Simulation summary

* hexagonal AlNi₂Ti in P6₃/mmc, neutral Ni antisite on the Ti site, vs. pure elements, 32 atoms/cell: AM05 (remark: doubtful: it includes the strain energy of another functional's geometry) ΔEf 1.8 eV
* tetragonal PdK₃H₅ in P4/mbm, neutral vacant H site (1-fold site), vs. pure elements, 36 atoms/cell: HSE06 ΔEf 1.2 eV
* hexagonal ordered Cu₃In₀.₅Ga₀.₅ in P6̄m2, neutral In antisite on the Cu site (site 2 of 2), vs. pure elements, 24 atoms/cell: r2SCAN ΔEf 0.8 eV
* Sc5Fe2Cu in Fmmm, neutral Fe vacancy, 32-atom cell, from the pure elements: r2SCAN (remark: doubtful: the cells may be in different spin or electronic states, so their differences needn't come from the stated change) ΔEf -0.3 eV
* cubic ZnNb₃ in Pm3̄n, neutral C interstitial, supercell size: 32 atoms, chemical potential limit: Zn-rich: r2SCAN+SOC (remark: doubtful: it includes the strain energy of another functional's geometry) ΔEf 0.6 eV
* orthorhombic ordered Cd₀.₆Hg₀.₄S₀.₈Te₀.₂ in Imm2, neutral Te antisite on the Hg site (next to 4 S), vs. pure elements, 30 atoms/cell: r2SCAN+D3(BJ) ΔEf 2.2 eV
* cubic Sr₄LiB₃N₆ in Im3̄m, neutral vacant B site, vs. pure elements, 28 atoms/cell: r2SCAN+D3(BJ)-ATM ΔEf 5.1 eV
* rhombohedral NiRu₃La₂ in R3̄m, neutral Ru antisite on the La site, vs. pure elements, 24 atoms/cell: r2SCAN ΔEf 3.0 eV
* cubic Sn₂Pd₃S₂ in I2₁3, neutral Sn interstitial, vs. pure elements, 28 atoms/cell: PBEsol ΔEf 1.7 eV
* monoclinic ZnMgSiO₄ in C2/m, neutral vacant Si site, vs. pure elements, 28 atoms/cell: PBEsol ΔEf 13.4 eV
* CrAu5 in Cmmm, neutral Cr-on-Au antisite (site 2 of 3), 24-atom cell, Au-rich: r2SCAN (remark: doubtful: the run may have ended in a false, metastable or unconverged electronic or spin state) ΔEf 0.8 eV
* rhombohedral WNbTa₂C₃ in R3m, neutral Ta antisite on the W site, vs. pure elements, 28 atoms/cell: MS-B86bl (remark: doubtful: it includes the strain energy of another functional's geometry) ΔEf -1.1 eV
* Sn3GeO8 in Cm, neutral Ge-on-Sn antisite (site 3 of 3), 36-atom cell, from the pure elements: HSE06 ΔEf 0.2 eV
* LuFe4B in P6/mmm, neutral Lu vacancy (20-fold site), 36-atom cell, from the pure elements: r2SCAN ΔEf 5.1 eV
* TiCuAl5 in R3m, neutral Cu-on-Al antisite (site 1 of 5), 28-atom cell, from the pure elements: r2SCAN ΔEf 0.0 eV
* orthorhombic Sc₃Te₄ in Pbam, neutral vacant Sc site (site 2 of 2), supercell size: 28 atoms, chemical potential limit: Sc-rich: HSE06 (remark: doubtful: it includes the strain energy of another functional's geometry) ΔEf 1.8 eV